With r2SCAN, we obtain for hexagonal KB4CN3 (P-6m2) a crystal density of 1.77 g cm⁻³, an E_hull (compound itself excluded from the hull) of 28 meV/atom and an atomization energy per atom of 6.26 eV/atom.
With r2SCAN, we obtain for hexagonal V16N17 (P-6m2) a crystal density of 6.24 g cm⁻³, an atomization energy per atom of 5.99 eV/atom and a density of states at the Fermi level of 0.236 per eV per atom.